DFT results

Calculations on neutral oxygen in an interstitial position in Ba2Au3Si [No. 25] (24-atom supercell, elemental reference states) with HSE06 (remark: doubtful: it includes the strain energy of another functional's geometry) yield a formation energy of -4.09 eV.
With r²SCAN+rVV10, we obtain for a neutral Al vacancy (next to 4 Al and 8 Mn) in Mn2AgAl3 [P4/mmm] (24-atom cell, from the pure elements) (remark: doubtful: it includes the strain energy of another functional's geometry) a formation energy of 2.56 eV.
With LDA, we obtain for a neutral In-on-Ga antisite in In2GaAsSb2 [P-4m2] (24-atom cell, from the pure elements) (remark: doubtful: it includes the strain energy of another functional's geometry) a formation energy of -0.02 eV.
With SOGGA, we obtain for a neutral O vacancy (next to 1 Ir) in IrIn2O6 [Pnnm] (36-atom cell, from the pure elements) (remark: doubtful: it includes the strain energy of another functional's geometry) a formation energy of 1.97 eV.
With r²SCAN+D3(BJ), we obtain for a neutral hafnium vacancy in La2HfO5 [No. 63] (48-atom supercell, elemental reference states) a formation energy of 17.94 eV.
Calculations on a neutral yttrium vacancy in Y2Sc2CSb2 [No. 139] (35-atom supercell, elemental reference states) with HSE06 (remark: doubtful: it includes the strain energy of another functional's geometry) yield a formation energy of 1.84 eV.
With HSE06, we obtain for a neutral As vacancy (site 1 of 3) in Ta2Nb4As3P3 [Imm2] (48-atom cell, from the pure elements) (remark: doubtful: it includes the strain energy of another functional's geometry) a formation energy of 4.45 eV.
With r2SCAN, we obtain for a neutral Sr vacancy (5-fold site) in Sr2ScO3F [P4/nmm] (28-atom cell, from the pure elements) a formation energy of 9.08 eV.
With HSE06, we obtain for a neutral nitrogen-on-germanium antisite defect in Zr3GeN2 [No. 194] (36-atom supercell, elemental reference states) (remark: doubtful: it includes the strain energy of another functional's geometry) a formation energy of 1.53 eV.
With PBEsol, we obtain for a neutral gadolinium vacancy in GdCu2O4 [No. 88] (28-atom supercell, elemental reference states) a formation energy of 10.40 eV.
Calculations on a neutral Mn-on-Co antisite (next to 2 Co and 10 Mn) in Mn5Co3 [Cmmm] (32-atom cell, Mn-rich) with PET-OMat-S (machine-learned potential) yield a formation energy of 0.04 eV.
Calculations on a neutral phosphorus-on-gallium antisite defect (next to 4 P) in Ga6P4SbAs [No. 21] (48-atom supercell, elemental reference states) with OFR2 (remark: doubtful: it includes the strain energy of another functional's geometry) yield a formation energy of 2.69 eV.
With PBEsol, we obtain for a neutral silicon-on-germanium antisite defect (14-fold site) in Ta2WGe3Si3 [No. 5] (27-atom supercell, elemental reference states) a formation energy of -0.51 eV.
With PBEsol, we obtain for a neutral Mn vacancy (site 1 of 4) in NbMn8Ru3 [P3m1] (36-atom cell, from the pure elements) a formation energy of 2.66 eV.
Calculations on a neutral Hf vacancy in HfCoAl5 [P4/mmm] (28-atom cell, from the pure elements) with PET-OMat-S (machine-learned potential) yield a formation energy of 1.78 eV.
Calculations on a neutral magnesium-on-tin antisite defect in MgPt6Sn [No. 123] (32-atom supercell, elemental reference states) with PBEsol yield a formation energy of -0.58 eV.
Calculations on a neutral phosphorus-on-gallium antisite defect in GaAl3P2As2 [No. 38] (32-atom supercell, elemental reference states) with PBEsol yield a formation energy of 2.38 eV.
Calculations on a neutral phosphorus vacancy in AsP3 [No. 146] (supercell size: 36 atoms, chemical potential limit: As-rich) with HSE06 (remark: doubtful: it includes the strain energy of another functional's geometry) yield a formation energy of 2.20 eV.
Calculations on a neutral N interstitial in Ti2Ni [I4/mcm] (24-atom cell, Ni-rich) with PBEsol (remark: doubtful: a label or description may not fit the structure that was computed) yield a formation energy of -2.49 eV.
Calculations on a neutral selenium vacancy (site 4 of 5) in Zr2TaSe5Te [No. 1] (36-atom supercell, elemental reference states) with rVV10 yield a formation energy of 2.61 eV.
With MACE-MPA-0 (machine-learned potential), we obtain for a neutral Ga vacancy in GaTaO4 [Pnc2] (24-atom cell, from the pure elements) a formation energy of 8.96 eV.
With PET-MAD-S 1.6 (machine-learned potential), we obtain for a neutral antimony-on-gold antisite defect (next to 5 In and 3 Sb) in Au4In3Sn3Sb2 [No. 8] (36-atom supercell, elemental reference states) (remark: doubtful) a formation energy of 1.30 eV.
With HSE06, we obtain for a neutral Rh vacancy (4-fold site) in Sc2Rh5AlB2 [P4/mbm] (40-atom cell, from the pure elements) (remark: doubtful: it includes the strain energy of another functional's geometry) a formation energy of 3.40 eV.
With SevenNet-0 (machine-learned potential), we obtain for neutral interstitial sulfur in KIrS2 [No. 166] (28-atom supercell, elemental reference states) a formation energy of 1.17 eV.
Calculations on a neutral hafnium vacancy (site 1 of 2) in Hf2ZrN2 [No. 160] (35-atom supercell, elemental reference states) with PET-OMat-S (machine-learned potential) yield a formation energy of 2.44 eV.
With HSE06, we obtain for a neutral Ag vacancy in Sc2AgAl2 [P4/mbm] (30-atom cell, from the pure elements) (remark: doubtful: it includes the strain energy of another functional's geometry) a formation energy of 1.79 eV.
Calculations on a neutral Pt-on-Zr antisite in Zr2PtPdGa2 [P-6m2] (36-atom cell, from the pure elements) with PBEsol (remark: doubtful) yield a formation energy of 1.14 eV.
With r²SCAN+rVV10+SOC, we obtain for neutral interstitial zirconium in Zr4ZnGa [No. 97] (24-atom supercell, elemental reference states) (remark: doubtful: it includes the strain energy of another functional's geometry) a formation energy of 3.74 eV.
With HSE06, we obtain for a neutral hydrogen vacancy in a sheet of H3OBr (35-atom supercell, elemental reference states) a formation energy of 2.36 eV.
Calculations on a neutral scandium-on-strontium antisite defect in Sr2ScRuO6 [No. 12] (30-atom supercell, elemental reference states) with MACE-MPA-0 (machine-learned potential) (remark: not the ground state) yield a formation energy of -0.59 eV.
Calculations on a neutral sulfur-on-tin antisite defect (site 2 of 2) in TiSnS4 [No. 156] (36-atom supercell, elemental reference states) with TPSS (remark: doubtful: it includes the strain energy of another functional's geometry) yield a formation energy of 2.96 eV.
With BLYP+D3(BJ), we obtain for a neutral tellurium-on-mercury antisite defect (site 2 of 2) in Cd3Hg2Te5 [No. 8] (30-atom supercell, elemental reference states) (remark: doubtful: it includes the strain energy of another functional's geometry) a formation energy of 1.66 eV.